compound, symmetry, system, method, remark, result, measured
monoclinic Pb2Ge3C, "Cm, #8", at the lattice parameters of Sn2Ge3C, AM05, -, mean density of states in a window of roughly ±0.2 eV centred on E_F 0.102 states/eV per atom, -
rhombohedral In2Ga2AsSb3, "R-3m, #166", -, optPBE-vdW, doubtful, mean density of states in a window of roughly ±0.2 eV centred on E_F 0.634 states/eV per atom, -
tetragonal potassium tetrafluoroaurate(III), "P4/mmm, #123", -, DFT-PBEsol, -, mean density of states in a window of roughly ±0.2 eV centred on E_F 0.163 states/eV per atom, -
rhombohedral Y2CoMnO6, "R-3, #148", -, DFT-HSE06, -, mean density of states in a window of roughly ±0.2 eV centred on E_F 0.126 states/eV per atom; spin polarization near E_F 100 %; max. atomic spin moment m_s 3.276 μB, -
rhombohedral Sc3N, "R-3c, #167", (10-10)-plane biaxial strain: -0.5%, DFT-r2SCAN, -, mean density of states in a window of roughly ±0.2 eV centred on E_F 1.153 states/eV per atom; strain energy per atom 0.572 meV atom⁻¹; mean in-plane stress (negative in compression) -0.929 GPa, -
Pt3TeS3Se2, P3m1, -, r2SCAN+D3(BJ), -, mean density of states in a window of roughly ±0.2 eV centred on E_F 0.144 states/eV per atom, -
orthorhombic Ni2Pd4Ge3, "Amm2, #38", (001)-plane biaxial strain: +2%, optB88-vdW, -, mean density of states in a window of roughly ±0.2 eV centred on E_F 0.326 states/eV per atom, -
tetragonal MoRh4Cu, "I422, #97", -, DFT-PBEsol, -, mean density of states in a window of roughly ±0.2 eV centred on E_F 1.174 states/eV per atom, -
orthorhombic V3PbC, "Cmcm, #63", -, DFT-r2SCAN, -, mean density of states in a window of roughly ±0.2 eV centred on E_F 0.635 states/eV per atom, -
tetragonal Fe5Pt3, "I-4m2, #119", at a pressure of 6 GPa, DFT-r2SCAN, -, mean density of states in a window of roughly ±0.2 eV centred on E_F 0.703 states/eV per atom; spin polarization near E_F -72.43 %; max. atomic spin moment m_s 3.124 μB, -
tetragonal Nd2InGa, "P4/mmm, #123", -, DFT-PBEsol, doubtful, mean density of states in a window of roughly ±0.2 eV centred on E_F 2.672 states/eV per atom; Fermi-surface average of v_F 0.898 10⁵ m/s, -
tetragonal MoSiC2, "P-4m2, #115", at a pressure of 5 GPa, DFT-r2SCAN, -, mean density of states in a window of roughly ±0.2 eV centred on E_F 0.686 states/eV per atom; Fermi-surface average of v_F 3.824 10⁵ m/s, -
orthorhombic KNp2Te6, "Immm, #71", -, WC, -, mean density of states in a window of roughly ±0.2 eV centred on E_F 1.933 states/eV per atom; spin polarization near E_F 92.39 %, -
Mn4N, Pm-3m, "+3% biaxial strain in the (110) plane, other dimensions held", DFT-HSE06, -, mean density of states in a window of roughly ±0.2 eV centred on E_F 0.484 states/eV per atom; spin polarization near E_F -53.91 %; max. atomic spin moment m_s 3.987 μB, "unstrained Mn4N (Pm-3m): ordered moment 0.9 μB (for Mn, face-centre site)"
monoclinic Cu3Ni3Sn2, "Pm, #6", +2.4% biaxial (010) strain at constant perpendicular cell length, DFT-PBEsol, -, mean density of states in a window of roughly ±0.2 eV centred on E_F 0.522 states/eV per atom; strain energy per atom 14.85 meV atom⁻¹; mean in-plane stress (negative in compression) 7.281 GPa, -
tetragonal SrAuIn3, "I4mm, #107", -, DFT (LDA), -, mean density of states in a window of roughly ±0.2 eV centred on E_F 0.399 states/eV per atom, -
rhombohedral Ga4NAs2P, "R3m, #160", -, mBEEF, -, mean density of states in a window of roughly ±0.2 eV centred on E_F 0.053 states/eV per atom, -
monoclinic PdTeI2, "P21/m, #11", [100]–[010] shear strain: +2.25%, rev-vdW-DF2, doubtful: this method may have relaxed the cell to another structure than the given one, mean density of states in a window of roughly ±0.2 eV centred on E_F 0.110 states/eV per atom, -
tetragonal Ti2MoIr2CoAl2, "P-4m2, #115", -, DFT-PBEsol, -, mean density of states in a window of roughly ±0.2 eV centred on E_F 0.754 states/eV per atom; spin polarization near E_F 0.81 %; Hill-averaged shear modulus G_H 91.28 GPa; Young's modulus E in the Hill approximation 240.4 GPa; elastic constant C11 352.1 GPa; elastic constant C12 121.6 GPa, -
tetragonal La4In2O, "I4/mmm, #139", -, DFT-r2SCAN, -, mean density of states in a window of roughly ±0.2 eV centred on E_F 0.592 states/eV per atom, -
Fe3Ni7, C2/m, +1.5% biaxial strain in the (001) plane, DFT-r2SCAN, -, mean density of states in a window of roughly ±0.2 eV centred on E_F 0.595 states/eV per atom; spin polarization near E_F -53.09 %; max. atomic spin moment m_s 3.214 μB; strain energy per atom 5.185 meV atom⁻¹; mean in-plane stress (negative in compression) 5.097 GPa, -
Mn8Sn, I4/mmm, +1% uniaxial strain along [001], r2SCAN+SOC, -, mean density of states in a window of roughly ±0.2 eV centred on E_F 1.012 states/eV per atom, -
orthorhombic Ba4Pd, "Fdd2, #43", at the lattice parameters of Ba4Ni, DFT (LDA), -, mean density of states in a window of roughly ±0.2 eV centred on E_F 0.744 states/eV per atom, -
tetragonal Y2NiGa, "P4/mmm, #123", at the lattice parameters of Sc2NiGa, DFT-PBEsol, -, mean density of states in a window of roughly ±0.2 eV centred on E_F 0.519 states/eV per atom; Fermi-surface average of v_F 4.249 10⁵ m/s, -
MnRhTe, F-43m, -, DFT (LDA), -, mean density of states in a window of roughly ±0.2 eV centred on E_F 0.447 states/eV per atom; Fermi-surface average of v_F 4.719 10⁵ m/s; spin polarization near E_F 92.51 %; max. atomic spin moment m_s 4.027 μB, -
tetragonal NbRu3, "I4/mmm, #139", -, DFT (LDA), -, mean density of states in a window of roughly ±0.2 eV centred on E_F 1.077 states/eV per atom; Fermi-surface average of v_F 4.353 10⁵ m/s, -
Sc5Ni, C2/m, at 2 GPa, DFT (LDA), -, mean density of states in a window of roughly ±0.2 eV centred on E_F 1.379 states/eV per atom, -
Ga4SSe3Te2, R3m, -, r2SCAN+rVV10, -, mean density of states in a window of roughly ±0.2 eV centred on E_F 0.246 states/eV per atom, -
rhombohedral Ta2VFe3, "R-3m, #166", (0001)-plane biaxial strain: +1.5%, vdW-DF2, -, mean density of states in a window of roughly ±0.2 eV centred on E_F 1.202 states/eV per atom; spin polarization near E_F -1.40 %; max. atomic spin moment m_s 0.880 μB; strain energy per atom 6.204 meV atom⁻¹; mean in-plane stress (negative in compression) 4.769 GPa, -
tetragonal Ni2Al, "I4/mmm, #139", -, SOGGA11, -, mean density of states in a window of roughly ±0.2 eV centred on E_F 0.728 states/eV per atom; Fermi-surface average of v_F 3.596 10⁵ m/s, -
1T-moly disulfide, -, at a pressure of 2 GPa, GFN1-xTB (tight binding), doubtful: it relaxed to a cell whose proportions differ from the given one's by over 8%, mean density of states in a window of roughly ±0.2 eV centred on E_F 0.573 states/eV per atom; Fermi-surface average of v_F 3.079 10⁵ m/s, -
tetragonal Pb2NbO4, "I4/mmm, #139", -, WC, -, mean density of states in a window of roughly ±0.2 eV centred on E_F 0.381 states/eV per atom, -